rev-vdW-DF2 gives formation of cyclo[C(O)CCH2CH2CHCCH2CH2]* and H* from cyclo[C(O)CH2CH2CCHCH2CH2CH]* on the Pt(111) facet a r(C···H) of the scissile bond in the transition structure of 1.56 Å, an absolute value of the transition-state imaginary frequency, frozen slab of 774 cm⁻¹, a net Bader charge of the adsorbate at the transition state of -0.13 e and a ZPE correction to Ea,fwd of -0.15 eV.
rev-vdW-DF2 predicts that the reaction Rh(acac)(cod)* → Rh(CH3C(O)CHC(CH2)O)(cod)* + H* on Rh(111) precovered with 10.2 Si per nm² (1.57 nm² cell, acac: acetylacetonate, cod: 1,5-cyclooctadiene) has a r(C···H) of the scissile bond in the transition structure of 1.83 Å, an absolute value of the transition-state imaginary frequency, frozen slab of 341 cm⁻¹, a net Bader charge of the adsorbate at the transition state of -2.54 e and a ZPE correction to Ea,fwd of -0.18 eV.